First-principles data

Compound, Symmetry, Case, Functional, Theoretical band gap [eV]
ordered Sn0.2Ge0.8Se0.4Te0.6, No. 160, "(11-20) facet, 4.1 Å slab", HSE06 hybrid DFT, 1.24